Formula	Functional	Remark	Result
2D heterostructure AlOCl/GaGeTe	r2SCAN+rVV10 with HSE06 band edges	this method failed a lab check: barrier for holes	barrier height for holes going from GaGeTe to AlOCl 3.61 eV
2D heterostructure HfSeS/Mo<sub>0.25</sub>W<sub>0.75</sub>Se<sub>2</sub>	r2SCAN+rVV10 with HSE06 band edges	this method failed a lab check: barrier for holes	barrier height for holes going from Mo<sub>0.25</sub>W<sub>0.75</sub>Se<sub>2</sub> to HfSeS 0.765 eV
2D heterostructure ZrS<sub>2</sub>/HfNI	r2SCAN+rVV10 with HSE06 band edges	this method failed a lab check: barrier for holes	barrier height for holes going from HfNI to ZrS<sub>2</sub> 1.74 eV
SnSb2Te4 on PtSeTe	r2SCAN+rVV10 with HSE06 band edges	this method failed a lab check: barrier for holes	barrier height for holes going from PtSeTe to SnSb<sub>2</sub>Te<sub>4</sub> 0.102 eV
2D heterostructure ZrSeS/SnSe<sub>2</sub>	r2SCAN+rVV10 with HSE06 band edges	this method failed a lab check: barrier for holes	barrier height for holes going from SnSe<sub>2</sub> to ZrSeS -0.263 eV
2D heterostructure WSTe/WSSe	r2SCAN+rVV10 with HSE06 band edges	this method failed a lab check: barrier for holes	barrier height for holes going from WSSe to WSTe -0.576 eV
2D heterostructure BiI<sub>3</sub>/HfNBr	r2SCAN+rVV10 with HSE06 band edges	this method failed a lab check: barrier for holes	barrier height for holes going from HfNBr to BiI<sub>3</sub> -0.187 eV
MgAl2Se4 on WTeS	r2SCAN+rVV10 with HSE06 band edges	this method failed a lab check: barrier for holes	barrier height for holes going from WTeS to MgAl<sub>2</sub>Se<sub>4</sub> -0.643 eV
2D heterostructure BiOCl/MoSe<sub>2</sub>	r2SCAN+rVV10 with HSE06 band edges	this method failed a lab check: barrier for holes	barrier height for holes going from MoSe<sub>2</sub> to BiOCl 2.55 eV
HfNCl on SnSe2	r2SCAN+rVV10 with HSE06 band edges	this method failed a lab check: barrier for holes	barrier height for holes going from SnSe<sub>2</sub> to HfNCl 0.958 eV
2D heterostructure Sb<sub>2</sub>Te<sub>2</sub>Se/HfNBr	r2SCAN+rVV10 with HSE06 band edges	this method failed a lab check: barrier for holes	barrier height for holes going from HfNBr to Sb<sub>2</sub>Te<sub>2</sub>Se -1.82 eV
2D heterostructure MoTe<sub>2</sub>/ZnPS<sub>3</sub>	r2SCAN+rVV10 with HSE06 band edges	this method failed a lab check: barrier for holes	barrier height for holes going from ZnPS<sub>3</sub> to MoTe<sub>2</sub> -1.69 eV